Simulation summary

| Formula | Symmetry | Case | Functional | Remark | Result | lab value |
|---|---|---|---|---|---|---|
| titanium orthosilicate | C222$_{1}$, #20 | - | PW91 | doubtful | hole eff. mass (directional harmonic avg.) 1.770 m_0 | - |
| 15R-zinc sulfide | R3m, #160 | - | PET-OMAD-S (machine-learned potential) | - | ΔH$_{f}$ -0.83 eV atom⁻¹ | ZnS (phase not stated): formation enthalpy = -206 kJ/mol, or -1.068 eV/atom (298 K) |
| Fe$_{4}$MnNi$_{2}$ | R$\bar{3}$m, #166 | - | PET-OMat-S (machine-learned potential) | - | C$_{44}$ 43.63 GPa | - |
| rhombohedral perovskite cesium germanium bromide | - | - | DFT (r2SCAN) | - | electron effective mass 0.23 m_0 | - |
| ditantalum silicide | I4/mcm, #140 | +1% biaxial strain parallel to (100) | MACE-MPA-0 (machine-learned potential) | - | V/N 16.4 Å³/atom | - |
| W2N | I41/amd | - | DFT (PBEsol) | - | V/N 11.9 Å³/atom | - |
| SnSiO$_{4}$ | F222, #22 | (001) plane strained biaxially by -3%, remaining dimensions unchanged | PBE+D3(BJ) | - | electron effective mass 0.59 m_0 | - |
| BiScTa$_{2}$Se$_{8}$ | P2, #3 | - | PBE+D3(BJ) | - | average nearest-neighbor distance at the 6-coordinate Sc site 2.710 Å | - |
| NbMoS$_{2}$Se$_{2}$ | P$\bar{6}$m2, #187 | (0001) plane strained biaxially by +3%, remaining dimensions unchanged | PBE+D3(BJ) | - | mean NN distance 2.519 Å; minimum distance from S to its nearest neighbors 2.488 Å; largest S–ligand distance in the first coordination shell 2.488 Å | - |
| Ta$_{2}$WRu | P4/mmm, #123 | +3% [110] uniaxial strain | DFT (r2SCAN) | without LO-TO splitting | highest phonon wavenumber at q = 0 (without LO–TO splitting) 214 cm^-1 | - |
| Pt$_{2}$MgCoO$_{4}$ | P2/m, #10 | - | DFT-LDA | - | max. atomic spin moment m$_{s}$ 0.007 Bohr magnetons | - |
| InAlN2 | P3m1 | +2% uniaxial strain along [0001] | DFT (PBE) | without LO-TO splitting | highest phonon wavenumber at q = 0 (without LO–TO splitting) 669 cm^-1 | - |
| Sc3NiO6 | Cmc21 | - | DFT (r2SCAN) | - | magnetic moment per atom 0.30 μ_B/atom | - |
| TiYLu$_{2}$O$_{6}$ | R32, #155 | - | SevenNet-l3i5+D3(BJ) (machine-learned potential) | - | V/N 13.4 Å³/atom | - |
| W$_{2}$MoSi$_{6}$ | C222, #21 | - | PET-OMAD-S (machine-learned potential) | - | lowest zone-center optical phonon frequency (negative if imaginary) 145.1 cm^-1 | - |
| dihafnium sulfide | P6$_{3}$/mmc, #194 | - | DFT-LDA | doubtful: the average over energy may be far from the value at the Fermi level itself, and can even change the other way | density of states within about 0.2 eV of the Fermi energy 0.414 states/eV per atom | - |
| Sc3Ga2Al3N8 | Pm | - | DFT (PBEsol) | doubtful | hole eff. mass (directional harmonic avg.) 4.980 m_0 | - |
| InBPAs | R3m, #160 | - | HSEsol+SOC | - | calculated minimum direct energy gap 0.701 eV | - |
| Zn$_{3}$Bi$_{2}$S$_{2}$Cl$_{8}$ | C2/m, #12 | - | PBE+D3 | - | electron effective mass 0.74 m_0 | - |
| tin selenide | P4$_{2}$/mmc, #131 | - | DFT (PBEsol) | - | density of states within about 0.2 eV of the Fermi energy 0.553 states/eV per atom; average band velocity magnitude at E$_{F}$ 5.751 10⁵ m/s; C$_{11}$ 43.58 GPa; C$_{12}$ 15.92 GPa; C$_{13}$ 32.48 GPa; C$_{33}$ 142.0 GPa | - |
| SnGeS$_{2}$Se$_{2}$ | P2/m, #10 | - | PBE+D3(BJ) | - | ΔH$_{f}$ -0.33 eV atom⁻¹ | - |
| HfTiZr$_{2}$O$_{8}$ | Immm, #71 | - | PET-OMAD-S (machine-learned potential) | without LO-TO splitting | highest phonon wavenumber at q = 0 (without LO–TO splitting) 772 cm^-1 | - |
| SnSi5C4Ge2 | P3m1 | - | DFT (r2SCAN) | - | ΔH$_{f}$ 0.31 eV atom⁻¹ | - |
| Mg$_{3}$Sn$_{2}$O$_{5}$ | I4/mmm, #139 | - | SevenNet-l3i5 (machine-learned potential) | doubtful: it relaxed to a cell whose proportions differ from the given one's by over 8%; without LO-TO splitting | highest phonon wavenumber at q = 0 (without LO–TO splitting) 528 cm^-1 | - |